Computed values

low-density a-InGaZnO4 model with ρ = 5.24 g·cm⁻³, O atom (neighbours Ga at 1.87 Å (which has 4 O), In at 2.06 Å (4 O), Zn at 2.14 Å (4 O); 2.46 Å from the defect) at an O vacancy (charge +2; the missing O was bonded to 2 Ga and 1 Zn; nearest metals Zn at 1.7 Å, Ga at 2.6 Å, Ga at 2.8 Å, Ga at 3.6 Å and Ga at 3.7 Å), spectrum broadened by 1 eV, photon energies calibrated using the experimental ZnO peak
functional: LAK with a full core hole on r2SCAN geometries
remark: not checked against measurements; a learned potential made the glass; includes a lasting rearrangement of the glass
X-ray absorption cross-section σ at O K-edge peak 1 of 3: 0.35 Mb
oxygen K-edge photoabsorption cross section at peak 2 of 3: 1.24 Mb
O K-edge XANES intensity at the top of peak 3 of 3 (as a cross section): 0.41 Mb

amorphous InGaO_x (In/Ga = 1/1), O atom (neighbours Ga at 1.88 Å (which has 4 O), In at 2.21 Å (6 O), In at 2.22 Å (6 O), In at 2.36 Å (6 O)), non-defective cell, melt-quench realization 3, spectrum broadened by 1 eV, photon energies calibrated using the experimental ZnO peak
functional: r2SCAN with half a core hole
remark: not checked against measurements; a learned potential made the glass
X-ray absorption cross-section σ at O K-edge peak 1 of 2: 1.46 Mb
oxygen K-edge photoabsorption cross section at peak 2 of 2: 1.05 Mb

amorphous In-Zn oxide (In:Zn = 1:1), O atom (neighbours Zn at 1.98 Å (which has 4 O), Zn at 1.99 Å (4 O), In at 2.12 Å (6 O), In at 2.38 Å (6 O)), defect-free, quenched sample 3, 1 eV broadening, energy scale calibrated to ZnO's measured peak
functional: r2SCAN with half a core hole
remark: not checked against measurements; a learned potential made the glass
X-ray absorption cross-section σ at O K-edge peak 1 of 2: 1.32 Mb
oxygen K-edge photoabsorption cross section at peak 2 of 2: 0.86 Mb

amorphous mixed oxide of indium, gallium and zinc in the atomic proportions 4:2:3, O atom (neighbours In at 2.08 Å (which has 4 O), In at 2.09 Å (5 O), In at 2.21 Å (6 O); 2.28 Å from the defect) at an O vacancy (charge +2; the missing O was bonded to 4 In; nearest metals In at 2.3 Å, In at 2.3 Å, In at 2.6 Å, In at 2.6 Å and In at 3.3 Å), spectrum broadened by 1 eV, photon energies calibrated using the experimental ZnO peak
functional: LAK with a full core hole on r2SCAN geometries
remark: not checked against measurements; a learned potential made the glass
X-ray absorption cross-section σ at O K-edge peak 1 of 3: 1.12 Mb
oxygen K-edge photoabsorption cross section at peak 2 of 3: 0.50 Mb
O K-edge XANES intensity at the top of peak 3 of 3 (as a cross section): 0.53 Mb